First-principles data

IrHf6As2 (space group P-62m, No. 189) by r²SCAN → magnetic moment 0.0 μB/atom